Computed values

compound & symmetry & theory & remark & highest zone-center phonon frequency [cm⁻¹] \\
\hline
USeAs & No. 129 & DFT-r2SCAN & doubtful; without LO-TO splitting & 186 \\
PbSn4S2Te3 & I4/mmm & DFT-PBEsol & without LO-TO splitting & 201 \\
MgMoO4 & No. 15 & r²SCAN+rVV10 & without LO-TO splitting & 938 \\
Pt3Ag5 & R-3m & DFT-PBEsol & without LO-TO splitting & 206 \\
BeCdHgTe3 & No. 156 & DFT-PBEsol & without LO-TO splitting & 462 \\
GdCoAl4 & No. 63 & PET-OMat-S (machine-learned potential) & without LO-TO splitting & 404 \\
C3H5Cl5NNb & No. 33 & rVV10 & without LO-TO splitting & 3060 \\
K5BiO5 & No. 12 & MACE-MPA-0 (machine-learned potential) & without LO-TO splitting & 477 \\